Simulation summary

[ωB97M-V//r2SCAN+rVV10] ClF₃/Si(111):CH₃, with each top-layer Si bonded to a single CH₃, coverage 0.87 per nm², reacted: split into FCl (unbound), CH3F (with CH3 from the surface, unbound) and F (on Si), 2 Cl-F bonds opened (remark: not checked against measurements): reaction energy for chemisorption from the gas, with reaction at the surface (negative = exothermic) = -5.01 eV
[r2SCAN+rVV10] acetylacetone (enol) adsorbed on bare rutile GeO2(110), coverage 0.93 per nm², reacted: split into C5H7O2 (on Ge) and H (on O), 1 O-H bond opened (remark: depends on the slab's thickness; other products may be lower): reaction energy for chemisorption from the gas, with reaction at the surface (negative = exothermic) = -2.64 eV